Calculated properties

According to AM05, Nb2CAs MAX phase [P63/mmc] has a DOS near EF (about ±0.4 eV) of 0.359 states/eV per atom. At the PBEsol level, P substituting for Si (site 2 of 2) in SnGe5Si2 [P3m1] (1 in 8) shows a DOS near EF (about ±0.4 eV) of 0.149 states/eV per atom. At the PBE level, a Sr_Ca center in infinite-layer CaCuO2 (1 in every 8 substituted) shows a DOS near EF (about ±0.4 eV) of 0.184 states/eV per atom. According to LDA, monoclinic Sn2Ge3CSi4 [Cm] has a DOS near EF (about ±0.4 eV) of 0.113 states/eV per atom. According to r2SCAN, a neutral Cd interstitial in Pd5CdAs [P4/mmm] (28-atom cell) has a DOS near EF (about ±0.4 eV) of 0.276 states/eV per atom. According to SCAN, NiAs-type SnCu has a DOS near EF (about ±0.4 eV) of 0.313 states/eV per atom. At the PBE level, Si substituting for In in AuInTe2 [R3m] (25% Si) shows a DOS near EF (about ±0.4 eV) of 0.274 states/eV per atom. According to PBE, a V_S^{0} center in NiAs-type TiS (36-atom supercell) has a DOS near EF (about ±0.4 eV) of 0.668 states/eV per atom.